{"compound": "(110) orthorhombic Al2SSe2 surface", "space_group": "Imm2", "system": "10.8 Å film", "method": "HISS", "ionisation energy [eV]": 7.41}
{"compound": "rhombohedral KNbO3", "space_group": "R3m", "system": "Mn substituting for Nb, 1 in 7", "method": "GGA-PBEsol", "ΔE_sub [eV]": 6.11}
{"compound": "(100) tetragonal VSiSb surface", "space_group": "P4/nmm", "system": "8.8 Å film", "method": "r²SCAN", "nearest-neighbor distance averaged over all atoms [Å]": 2.575, "slab thickness between the outermost nuclei [Å]": 7.332, "shortest interatomic contact [Å]": 2.473}
{"compound": "cubic HfNbMnCo intermetallic", "space_group": "F-43m", "system": "neutral Mn vacancy (V_Mn), 32-atom cell, from the pure elements", "method": "TM", "remark": "doubtful: it includes the strain energy of another functional's geometry", "E_f [eV]": 1.38}